Crystal & Case & Theory & Remark & Result \\
\hline
hydroxylated monoclinic ZrO2(-111), with 4.5 bridging OH per nm² & surface Zr atom (bonded to 6 O; 1.3 Å below the adsorbate-free surface's top heavy atom) beside the adsorbed product of the step O-H* + (O)2Zr(C5H5)(NMe2)* → (O)3Zr(C5H5)* + HNMe2 (earlier: ZrCp(NMe2)3 binds at O-H and loses NMe2 as HNMe2, then the grafted group loses NMe2 as HNMe2 to another O-H), coverage 0.75 per nm² & HSE06 ΔSCF on r2SCAN+rVV10 geometries & its lab check passed, but had no case like this; the product may have lower forms; less sure for a transition metal in a compound & binding energy offset of the zirconium 3d5/2 photoemission peak from the substrate's own peak -0.07 eV \\
fluorinated (-111) facet of m-HfO2 (θ_F = 18.3 nm⁻²) & Zr atom (bonded to 4 Cl, and to 3 F of the surface) of intact adsorbed ZrCl4, coverage 0.76 per nm² & PBEsol ΔSCF on r2SCAN+rVV10 geometries & not checked against measurements; the surface is metastable, as it has a lower form; partly dissociated, with a bond stretched by over 18%; less sure for a transition metal in a compound & ΔBE(Zr 3d5/2) vs. gas-phase ZrCl4 (reference Zr bonded to 4 Cl) -0.56 eV \\
bare cubic TaN(100), distorted & Zr atom (bonded to 3 N and 5 C, and to N of the surface) of intact adsorbed ZrCp(NMe2)3, coverage 0.65 per nm² & PBEsol ΔSCF on r2SCAN+rVV10 geometries & not checked against measurements; the thin slab distorts; the surface is metastable, as it has a lower form; the slab is probably too thin, so it may be 0.4 eV off; less sure for a transition metal in a compound & core-level Zr 3d5/2 binding-energy shift (relative to Zr bonded to 3 N and 5 C in gaseous ZrCp(NMe2)3, after adding the adsorbate-free surface's work function) -1.30 eV \\